Simulation summary

1. polar o-phase (Pca21) Hf0.5Zr0.5O2 (011) film with 8 layers of metal ions and vacuum on both sides, polar axis c, Hf and Zr in alternate planes, with 1 × (O replaced by NH) on each face per 37 Å² cell: LDA on r²SCAN+rVV10 geometries (remark: not checked against measurements; includes the effect of the field from its faces' net charge; the bare film is only metastable; it may have no barrier to the lower form; only metastable) energy of reaction of the bare film with NH3 to release H2O, per O replaced by NH (exothermic if negative) 0.960 eV
2. a free-standing (101) film of 5 cation layers cut from tetragonal (P42/nmc) HfO2, indexed on a 3.6 × 3.6 × 5.2 Å cell, with 1 H2O taken up on each face per 45 Å² cell: r²SCAN+rVV10 (remark: this method missed its lab check; the bare film is only metastable) adsorption energy per H2O relative to the bare film (negative if favorable) -1.881 eV